Crystal; Symmetry; Theory; Remark; Energy relative to the composition-weighted average of SrCaO₂ and SrCaS₂ in their I41/amd forms [meV per atom]
SrCaSO; I4₁md; vdW-DF-C09; doubtful: the cell and its end members may not have kept one structure; 154.0